formula & symmetry & method & surface energy γ [J/m2] \\
\hline
TiGeSb(0 0 1) slab & No. 129 & r2SCAN & 0.89 \\